Calculated properties

BaPt (Cmcm)
functional: r2SCAN meta-GGA
maximum ρλ over the transport axes: 304 ×10⁻¹⁶ Ω m²

Mg<sub>3</sub>Zn<sub>8</sub>Sn (P3m1)
functional: r2SCAN meta-GGA
unscreened intraband plasma energy: 5.53 eV
smallest principal value of unscreened ħω_p: 5.35 eV
position of the lowest plasmon resonance: 12.33 eV
−Re(ε)/Im(ε) at a wavelength of 633 nm: 1.2
fraction of incident sunlight absorbed by an opaque specimen: 17 %
VLT (10 nm film): 10 %

ordered Sr<sub>2</sub>Ge<sub>0.5</sub>Si<sub>0.5</sub> (R-3m)
functional: HSE06 hybrid DFT
calculated energy band gap: 0.8 eV

V<sub>4</sub>Mo<sub>3</sub>Mn (P4/mmm)
functional: r2SCAN meta-GGA
log-log slope of magnetic moment versus volume: 3.14
bulk modulus of elasticity: 179 GPa